First-principles data

non-crystalline In-Ga oxide of metal composition In:Ga = 1:1, Ga atom (bonded to 4 O; to 5 O without the defect; 3.03 Å from the defect) at interstitial H (charge +1; as a hydroxyl; nearest metals In at 2.7 Å, In at 2.7 Å, In at 2.7 Å, Ga at 3.0 Å and In at 3.3 Å)
functional: HSE06 on r2SCAN geometries
remark: such values missed their lab check; a learned potential made the glass
gallium-71 quadrupolar coupling C_Q: -17.5 MHz

amorphous InGaZnO4 with a low mass density of 5.24 g cm⁻³, Ga atom (bonded to 4 O; 2.24 Å from the defect) at an O vacancy (charge +2; the missing O was bonded to 1 In and 2 Ga; nearest metals Ga at 1.9 Å, Ga at 2.2 Å, In at 2.7 Å, Ga at 3.2 Å and Zn at 3.5 Å)
functional: HSE06 on r2SCAN geometries
remark: such values missed their lab check; a learned potential made the glass
gallium-71 quadrupolar coupling C_Q: 17.3 MHz

amorphous indium gallium zinc oxide with an atomic ratio of In:Ga:Zn = 4:1:1, Ga atom (bonded to 5 O; 3.18 Å from the defect) at interstitial H (charge +1; as a hydroxyl; nearest metals Ga at 2.4 Å, In at 2.6 Å, In at 2.6 Å, In at 2.9 Å and Ga at 3.2 Å)
functional: LAK on r2SCAN geometries
remark: such values missed their lab check; a learned potential made the glass
gallium-71 quadrupolar coupling C_Q: -10.6 MHz

amorphous In-Ga-Zn oxide (In:Ga:Zn = 1:2:1), Ga atom (bonded to 4 O; 3.73 Å from the defect) at an O vacancy (charge 0; the missing O was bonded to 1 In, 2 Ga and 1 Zn; nearest metals In at 1.4 Å, Ga at 1.8 Å, Zn at 2.5 Å, Ga at 2.5 Å and Ga at 3.5 Å)
functional: r²SCAN
remark: such values missed their lab check; a learned potential made the glass; the sign means little, as η is near 1
gallium-71 quadrupolar coupling C_Q: -22.4 MHz
electric-field-gradient (EFG) asymmetry η: 0.96

amorphous form of Ga2O3, Ga atom (bonded to 4 O at 1.81 to 1.87 Å) (the higher in coupling of 2 such), defect-free, quenched sample 1
functional: HSE06 on r2SCAN geometries
remark: such values missed their lab check; a learned potential made the glass
gallium-71 quadrupolar coupling C_Q: 19.8 MHz

non-crystalline In-Ga oxide of metal composition In:Ga = 2:1, Ga atom (bonded to 4 O; to 5 O without the defect; 3.17 Å from the defect) at an O vacancy (charge +2; the missing O was bonded to 3 In and 1 Ga; nearest metals Ga at 2.1 Å, In at 2.4 Å, In at 2.6 Å, Ga at 3.2 Å and In at 3.3 Å)
functional: HSE06 on r2SCAN geometries
remark: such values missed their lab check; a learned potential made the glass
gallium-71 quadrupolar coupling C_Q: 31.5 MHz

amorphous indium gallium zinc oxide with an atomic ratio of In:Ga:Zn = 2:1:2, Ga atom (bonded to 5 O at 1.84 to 2.28 Å), defect-free, quenched sample 4
functional: r²SCAN
remark: such values missed their lab check; a learned potential made the glass
gallium-71 quadrupolar coupling C_Q: -22.0 MHz
electric-field-gradient (EFG) asymmetry η: 0.83

non-crystalline In-Ga oxide of metal composition In:Ga = 3:1, Ga atom (bonded to 4 O; 2.79 Å from the defect) at interstitial H (charge -1; as a hydroxyl; nearest metals In at 2.7 Å, In at 2.7 Å, In at 2.7 Å, Ga at 2.8 Å and In at 3.2 Å)
functional: LAK on r2SCAN geometries
remark: such values missed their lab check; a learned potential made the glass; metals trap two of the electrons, and in HSE06 such forms are almost never as stable as charge +1; includes a lasting rearrangement of the glass
gallium-71 quadrupolar coupling C_Q: 23.4 MHz